Computed values

* wurtzite GaN, V_{Ga}–As_{N} pair, charge -2, spin 1/2, about Cs symmetry, nucleus: N with 3 Ga at 1.87 to 1.88 Å, 2.77 Å from the atom with the most spin, mean of 3 alike: HSE06 hybrid DFT smallest-magnitude principal value of the ¹⁴N hyperfine tensor 16.4 MHz, intermediate-magnitude principal value of the ¹⁴N hyperfine tensor 16.4 MHz, ¹⁴N hyperfine A-tensor eigenvalue with the largest absolute value 34.1 MHz, core-polarization correction to the ¹⁴N Fermi-contact hyperfine coupling -5.74 MHz
* wurtzite AlN, H_{i}–C_{N} pair, charge +1, spin 1/2, about Cs symmetry, nucleus: N with 4 Al at 1.84 to 1.92 Å, 3.18 Å from the atom with the most spin: HSE06 hybrid DFT smallest-magnitude principal value of the ¹⁴N hyperfine tensor 0.22 MHz, intermediate-magnitude principal value of the ¹⁴N hyperfine tensor 0.23 MHz, ¹⁴N hyperfine A-tensor eigenvalue with the largest absolute value 8.38 MHz, core-polarization correction to the ¹⁴N Fermi-contact hyperfine coupling -2.61 MHz
* sinoite (Si2N2O), H_{i}–O_{N} pair, charge +1, spin 1/2, about C1 symmetry, nucleus: N with 3 Si at 1.72 to 1.73 Å, 2.52 Å from the atom with the most spin: HSE06 hybrid DFT (remark: this charge is never the stable one) smallest-magnitude principal value of the ¹⁴N hyperfine tensor 4.34 MHz, intermediate-magnitude principal value of the ¹⁴N hyperfine tensor 4.35 MHz, ¹⁴N hyperfine A-tensor eigenvalue with the largest absolute value 10.5 MHz, core-polarization correction to the ¹⁴N Fermi-contact hyperfine coupling -1.76 MHz
* β-Si3N4, Ta_{i}, charge +2, spin 3/2, about S6 symmetry, nucleus: N with 3 Si at 1.72 to 1.74 Å, 3.28 Å from the atom with the most spin, mean of 6 alike: HSE06 hybrid DFT smallest-magnitude principal value of the ¹⁴N hyperfine tensor 1.10 MHz, intermediate-magnitude principal value of the ¹⁴N hyperfine tensor 1.11 MHz, ¹⁴N hyperfine A-tensor eigenvalue with the largest absolute value 2.48 MHz, core-polarization correction to the ¹⁴N Fermi-contact hyperfine coupling -0.29 MHz